With RPBE ΔSCF on r2SCAN+rVV10 geometries, we obtain for a surface Cu atom (bonded to H and 8 Cu; level with the adsorbate-free surface's top heavy atom; one of 3 alike) beside reacted HCl (split into Cl (on Cu) and H (on Cu)) on clean Cu(100) (adsorbed at an areal density of 0.99/nm²) (remark: other products may be lower) a Cu 2p3/2 binding energy (referenced to the Fermi level, calibrated to one measured line) of 932.61 eV and a Cu 2p3/2 CLS relative to the substrate component of -0.20 eV.